Computed values

WGe2 in I4/mmm, at 4.5 GPa; DFT-r2SCAN; atomic volume: 15 Å^3/atom